Crystal, Space group, System, expt., Method, Result
HfCo15Ga16, Fm-3m, (111) surface, -, DFT-r2SCAN, surface energy 1.82 J m⁻²
MgZn2O3, #9, -, -, DFT-r2SCAN, bulk elastic modulus 141 GPa
Y3Au4Zn2, Amm2, "neutral Zn vacancy, Zn-rich", -, DFT-r2SCAN, formation energy E_f 1.36 eV
Ba23Sr6BeO30, #1, -, -, PBE0, mean atomic volume 20.2 Å^3/atom
Hf5FeSb2, #140, -, -, DFT-r2SCAN, mean atomic volume 20.5 Å^3/atom
ZnCo2O4, Fd-3m, -, -, r2SCAN+U, bulk elastic modulus 229 GPa
SrLaO2(O2), Cm, (010) surface, -, DFT-r2SCAN, surface energy 0.75 J m⁻²
cubic SnTe (111), -, -, -, r2SCAN+rVV10, surface energy 0.39 J m⁻²
PbAu8In7Se16, #1, -, -, HSEsol, mean atomic volume 28.3 Å^3/atom
K2Ba5F12, #1, -, -, DFT-HSE06, calculated energy gap 7.87 eV
Ta18Nb8HgBi4, #123, -, -, DFT-r2SCAN, formation energy from the elements 0.00 eV/atom
GdCrAs30Te16Se32, #8, -, -, r2SCAN+rVV10, mean atomic volume 26.0 Å^3/atom
CdZn3(OH)Se3Cl, P21/m, -, -, HSE06+D3, formation energy from the elements -0.95 eV/atom
NH4Mo6S12·3NH3 (010), #7, -, -, r2SCAN+rVV10, surface energy 0.16 J m⁻²
Cs3SeS4, #2, -, -, r2SCAN+rVV10, formation energy from the elements -0.92 eV/atom
BaCa7Mn15BeP16, #8, -, -, DFT-r2SCAN, calculated density 3.68 g/cm^3; signed distance to the hull of all other phases (positive above) 32 meV/atom; E_coh 4.03 eV/atom
NaYP2S6, #2, -, -, DFT-HSE06, calculated smallest direct gap 3.61 eV; calculated band gap in the presence of spin-orbit coupling 3.57 eV
MnNi2, #141, -, -, DFT-r2SCAN, bulk elastic modulus 174 GPa
La5Al3Ti3O18 (01-11), #143, -, -, DFT-r2SCAN, surface energy 1.31 J m⁻²
Co2TaGa, #225, -, -, DFT-r2SCAN, modulus of rigidity (G) 106 GPa; Young's modulus E 275 GPa
B20 RhSi, #198, -, density = 8.513 g/cm³ (cubic), DFT-r2SCAN, calculated density 8.48 g/cm^3; signed distance to the hull of all other phases (positive above) 39 meV/atom; E_coh 5.86 eV/atom; electronic density of states at the Fermi level N(E_F) 0.12 per eV per atom
Ta2Ga3As, Amm2, (111) surface, -, DFT-r2SCAN, surface energy 1.45 J m⁻²
TiO2, #60, "ion: O, by: vacancy, directions: 1", -, "HSE06 (on a learned potential's structures, which DFT didn't relax again where its forces were small, with any size correction from that potential's own relaxations, and in HSE06's lattice)", O vacancy migration barrier along the lowest-energy path (HSE06) 1.30 eV
LuI2, #164, -, -, r2SCAN+D4, formation energy from the elements -1.23 eV/atom